First-principles data

We ran r²SCAN on iron aluminum germanide (Fe4AlGe) in Pmc2_1 and found that its C44 is 40.2 GPa, its C55 is 61.2 GPa and its C66 is 76.3 GPa.